First-principles data

zincblende Si0.5Ge0.5, substitutional Ta impurity at the Si site, +1 charge state in the ordered alloy by r2SCAN meta-GGA (remark: such values missed their lab check; one k-point can split like atoms by about 0.3 eV) → initial-state ΔBE(Ge 2p) vs. defect-free crystal (single atom at r = 1.9 Å from defect center) 0.32 eV, Ge 2p ΔBE (initial state, defective minus perfect crystal, 2-atom average at 2.2 Å from the defect center) 0.29 eV, initial-state ΔBE(Ge 2p) vs. defect-free crystal (single atom at r = 3.3 Å from defect center) 0.17 eV, initial-state Ge 2p core-level binding energy shift relative to the pristine crystal, averaged over 2 atoms at 3.8 Å from the defect center (lower value of 2 inequivalent site types at that distance) 0.48 eV, initial-state ΔE_B(Ge 2p) w.r.t. perfect crystal (one atom at r = 3.8 Å from defect center, higher-valued of 2 site types at this r) 0.59 eV, initial-state ΔBE(Ge 2p) vs. defect-free crystal (single atom at r = 5.4 Å from defect center) 0.51 eV
alpha-germanium, defect pair of a substitutional S impurity and O at an interstitial site, 0 charge state, lattice parameters fixed at experimental values by r2SCAN meta-GGA (remark: such values missed their lab check; one k-point can split like atoms by about 0.3 eV) → Ge 2p ΔBE (initial state, defective minus perfect crystal, 2-atom average at 3.7 Å from the defect center) 0.15 eV, initial-state ΔBE(Ge 2p) vs. defect-free crystal (single atom at r = 3.8 Å from defect center) 0.03 eV, initial-state ΔBE(Ge 2p) vs. defect-free crystal (single atom at r = 4.0 Å from defect center) -0.29 eV, initial-state ΔBE(Ge 2p) vs. defect-free crystal (single atom at r = 4.2 Å from defect center) -0.14 eV, initial-state ΔBE(Ge 2p) vs. defect-free crystal (single atom at r = 4.3 Å from defect center) -0.01 eV, initial-state ΔBE(Ge 2p) vs. defect-free crystal (single atom at r = 4.4 Å from defect center) -0.28 eV